Computed values

Task: estimate the SevenNet-0 (machine-learned potential) result for tetragonal Sr2Ti2Sb2OF2 [No. 139].
Answer: mean atomic volume 20.0 Å^3/atom